amorphous phase of Y2O3, reaction Y-O + HCl → Y-Cl + H-O of one molecule with one Y-O bond, after reaction at one 2.19 Å bond chosen for a low-lying TS, a site with 6 O neighbors on the attacked Y and 3 Y on the leaving O, at 113° and 124° to the bond / r²SCAN+rVV10 (remark: a learned potential made the glass; other bonds change too; the molecule falls apart with no barrier; the attacked bond doesn't fully break) / Y(attacked)–O(leaving) distance 2.39 Å / r(Y_attacked–Cl_molecule) 2.81 Å / distance of the transferred hydrogen atom from the molecule's chlorine atom 2.27 Å / r(leaving O···transferred H) 0.98 Å
gas-phase ion-pair formation e⁻ + Mg(NH2)(NHtBu) → Mg(NHtBu)⁺ (rearranged) + NH2⁻ + e⁻ / B2GP-PLYP-D3(BJ)//ωB97X-D3(BJ) (remark: not checked against measurements) / thermochemical threshold at 0 K 9.54 eV
Pt(001)/BaTiO3(001)/SrRuO3(001) capacitor, listed top to bottom, with SrO-ended SrRuO3 and tetragonal P4mm BaTiO3, in short circuit, thickness 17 cation planes, TiO2 ending, SrRuO3 (cubic perovskite) and Pt (fcc) strained to fit the film, abrupt monodomain, downward polarization reached by spontaneous reversal of an initially upward one / TASK on r²SCAN+rVV10 geometries (remark: not checked against measurements; sensitive to spin; a band edge is near the Fermi level in r2SCAN+rVV10, so carriers may spill into the film) / E_⊥ in the film (normal to the film plane, negative if opposing P) -0.7 MV/cm
α-cristobalite SiO2(101) surface with 4.9 single silanol groups per nm², band of the O-H stretch of hydrogen-bonded OH bonded to Mo (one mode per cell) at the reacting site after the step O-MoCl3(OH)* + H2O → O-MoCl2(OH)2* + HCl (earlier: MoCl5 binds at O-H and loses Cl as HCl, then H2O replaces the grafted group's Cl with OH, releasing HCl), 1.6 nm² per periodic cell / PBEsol (remark: the product may have lower forms) / average bond length for the stretching mode 1.033 Å
amorphous GeS2, reaction S-S + HCl → S-Cl + H-S of one molecule with one S-S bond, at one 2.06 Å bond picked as typical, with the attacked S bonded to 1 S and 1 Ge, and the leaving S to 1 S and 1 Ge at an angle of 94° to the bond, in the product / r²SCAN+rVV10 (remark: a learned potential made the glass) / S(attacked)–S(leaving) distance 2.81 Å / r(S_attacked–Cl_molecule) 2.09 Å / distance of the transferred hydrogen atom from the molecule's chlorine atom 5.14 Å / r(leaving S···transferred H) 1.35 Å
bare Pt(111), C atom (in C4H10AlO; bonded to H, O and 2 C) of the adsorbed product of the step AlMe2(OiPr) → AlMe(OiPr)* + Me*, coverage 0.94 per nm² / PBEsol ΔSCF on r²SCAN+rVV10 geometries (remark: its lab check passed, but had no case like this; the program warned about the relaxation's electronic state; the product may have lower forms) / C 1s binding energy (referenced to the Fermi level, calibrated to one measured line) 285.43 eV
a-InGaZnO (In:Ga:Zn = 3:2:1), Ga atom (with a share of the trapped electrons; neighbours O at 1.88, 1.90 and 1.91 Å; nearest metal In at 2.68 Å; 1.76 Å from the defect) at an O vacancy (charge 0; the missing O was bonded to 1 In, 2 Ga and 1 Zn; nearest metals Ga at 1.8 Å, In at 1.8 Å, Zn at 2.5 Å, Ga at 2.5 Å and Ga at 3.5 Å) / HSE06 on r²SCAN geometries (remark: such values missed their lab check; a learned potential made the glass) / C_Q(⁷¹Ga) -14.8 MHz / η_Q 0.39
gallium vacancy near the interface of Al2SiO5 with the (0001) surface of GaN, interface 1: Ga-polar GaN(0001) against Al2SiO5, site 3.5 Å into GaN with 4 N neighbours / TASK (remark: one site in one model; the defect moves or rebonds away from this site; includes a wider rearrangement of the stack; not converged with the cell's size; an unsure charge correction; the same calculation in HSE06 missed its lab check) / +4/+3 trap level above the GaN valence band edge 0.26 eV
protolysis of Al(CH3CH(CH3)O)(CH3)2 by CH3OH in the gas phase, giving Al(CH3O)(CH3)2 and CH3CH(CH3)OH / CCSD(T)//ωB97X-D3(BJ) (remark: the same calculation in ωB97M-V missed its lab check on activation energies; the saddle lies below the separated products) / enthalpy of the singlet transition state relative to the separated reactants at 298 K -63.9 kJ/mol
monoclinic HfO2, aluminum-lutetium pair (Al(Hf)–Lu(Hf)), charge -1, spin 1/2, about C1 symmetry, nucleus: O with 1 Al at 1.89 Å, 1 Hf at 2.14 Å and 1 Lu at 2.57 Å, with the most spin / r²SCAN on HSE06 geometries (remark: this charge is never the stable one; in a test radical the isotropic part was over 25% off the all-electron value) / isotropic hyperfine parameter a for ¹⁷O -82.4 MHz / uniaxial hyperfine constant b of the oxygen-17 nucleus (A∥ = a + 2b) -83.1 MHz
Li-P co-doped wurtzite GaN with 4.17% Li and 4.17% P on the cation sites, fully relaxed, one Ga44Li2P2N48 SQS, uniform switching through the layered hexagonal (P6_3/mmc) structure / HSE06 on r²SCAN+rVV10 geometries (remark: not checked against measurements) / polarization switching barrier 461.7 meV per formula unit
cyclo[CH(SiCl2)CHCHCHCH]* -> cyclo[CH(SiCl)CHCHCHCH]* + Cl* on Si-terminated Mo5Si3(110) / rev-vdW-DF2 (remark: not checked against measurements) / reaction energy E_rxn, non-interacting separate adsorbates -0.35 eV
β-Si3N4(10-10) with 4.5 NH2/nm² and 4.5 NH/nm², band of the antisymmetric Hf-N stretch of N bonded to two C and Hf (mixed with the rock of CH3 bonded to N; one mode per cell) at the reacting site after the step N-H* + Hf(NMe2)4 → N-Hf(NMe2)3* + HNMe2, 1.3 nm² per periodic cell / PBEsol (remark: not checked against measurements; the product may have lower forms; less sure, as it couples to atoms that were held; rough, from few k-points) / in-plane infrared intensity I_x + I_y per cell 28 km/mol
ordered AlSb0.125As0.875 [F-43m], strontium substituting for aluminum (Sr(Al)), ordered alloy, 16e site, 4 As neighbours at a mean 2.48 Å, most favourable growth conditions, Δμ_Sr = -2.28 eV and Δμ_Al = -0.48 eV relative to the elements / r²SCAN with HSE06 band edges (remark: not converged with the cell's size; not checked against measurements) / defect formation energy at the valence band maximum (q = 0) 2.90 eV / defect formation energy at the valence band maximum (q = -1) 3.38 eV / ΔH_f (E_F = E_VBM + E_g/2) 2.56 eV
bare Rh(111) surface, C atom (in CH3N; bonded to 3 H and N) of the adsorbed product of the step NMe2* → NMe* + CH3* (earlier: NMe2 is adsorbed alone), θ = 1.01 nm⁻² / RPBE ΔSCF on r²SCAN+rVV10 geometries (remark: its lab check passed, but had no case like this; the product may have lower forms) / C 1s binding energy (referenced to the Fermi level, calibrated to one measured line) 285.24 eV
one extra Ge atom in phosphosilicate glass whose P:Si atomic ratio is 1:8, charge state 0, ground-state site in each structural model, averaged over models / r²SCAN+rVV10 on r²SCAN geometries (remark: not checked against measurements; the glass is a bond-switching model) / solution energy relative to bulk Ge 1.52 eV / solution energy relative to a free Ge atom -2.53 eV
fcc Au, Σ3 (111)[1-10] symmetric tilt GB, stretched perpendicular to the GB plane at 0 K, in-plane lattice parameters fixed, bicrystal of 12 sites, 2.9 Å minimum width, GBs 14 Å apart, energy cutoff of 450 eV, strain measured from the undoped bicrystal length, tension taken as positive / r²SCAN (remark: not fully relaxed; a rearranged structure's, as it has already given way in part) / stress along the loading direction at 21% strain 8.1 GPa
Ta4N5 [I4/m], diffusion of interstitial fluorine, via kick-out of N by F, along the slowest diffusion direction, in the (001) plane / r²SCAN+rVV10 + harmonic transition-state theory on rescaled r²SCAN geometries and vibrations (remark: not checked against measurements; the barrier for three-dimensional diffusion is at rougher settings; one hop wasn't confirmed by a DFT saddle, so a barrier may be higher; most of the impurity would be trapped at vacancies, so a measured diffusivity would be lower) / log₁₀[D(100 °C)/(m² s⁻¹)] -56.7 / log₁₀[D(400 °C)/(m² s⁻¹)] -34.6 / log₁₀[D(800 °C)/(m² s⁻¹)] -24.2 / apparent activation energy of the diffusion coefficient at 400 °C 3.69 eV / log10 D_0 (D_0 in m²/s, T = 400 °C) -7.0
the reaction Cu(dmap)2* → Cu(dmap)* + dmap* on Al-terminated θ-CuAl2(001), dmap: 1-dimethylamino-2-propoxide / r²SCAN+rVV10//rev-vdW-DF2 (remark: the same calculation in rev-vdW-DF2 missed its lab check; a bond is so stretched that an adsorbate may be little more than its pieces) / forward barrier E_a,fwd, referenced to the adsorbed reactant 0.24 eV
rhombohedral LaAlO3 [R-3c], palladium substituting for aluminum (Pd(Al)) / r²SCAN (remark: the spin is unsure) / no. of unpaired e⁻ (charge +1) 0.0 / no. of unpaired e⁻ (charge 0) 1 / no. of unpaired e⁻ (charge -1) 2 / no. of unpaired e⁻ (charge -3) 0.0 / local magnetic moment on the Pd atom in charge state 0, within its PAW sphere 0.61 μ_B / local magnetic moment on the Pd atom in charge state -1, within its PAW sphere 1.34 μ_B
single Mo adatom on Al(111) with Pt in a quarter of its top layer / PBEsol (remark: not checked against measurements; the search for paths was incomplete; a lower site may have been missed; the adatom is metastable, as it's lower once it enters or rearranges the surface; it may sink or react before it hops; a saddle lies slightly off the traced path; the added element's arrangement is assumed) / E_a (exchange mechanism, adatom with surface atom) 0.005 eV
NaTaO3 with the perovskite structure, film orientation (001), biaxial strain 0%, space group Pnma (No. 62), pseudocubic frame with a ≤ b / LDA (remark: the same calculation in r2SCAN+rVV10 missed its lab check; r2SCAN+rVV10 missed a lab check of how strain shifts anatase's soft mode; the soft mode is very sensitive to the pseudopotentials) / soft-mode fraction of the ionic dielectric constant along a 0.74 / ratio of the soft-mode dielectric strength to the ionic permittivity along c 0.73
pristine Ir(111), band of the bend of CH bonded to two C, Ir and Ru (the 3rd highest in wavenumber of 3 such; 2 modes per cell) at the reacting site after the step Ru(EtCp)2 → C14H17Ru* + H* (Ru(EtCp)2 dissociates at a C-H bond of an ethyl's CH3), 1.0 nm² per periodic cell / rev-vdW-DF2 (remark: such values missed their lab check in r2SCAN+rVV10; the product may have lower forms) / harmonic freq. (intensity-weighted avg.) 492 cm⁻¹
reaction HfCp(NH)* + H* → Hf(NH)* + CpH* on Hf/N-terminated HfN(100) / r²SCAN+rVV10//rev-vdW-DF2 (remark: this method puts whole depositions too far uphill) / reaction energy E_rxn, non-interacting separate adsorbates 1.72 eV